MS-PBEl gives Cu replacing Pt (Cu_Pt) in PtRhWV in #47 (1 of 8 replaced) (remark: doubtful: it includes the strain energy of another functional's geometry) a substitution energy of 1.7 eV.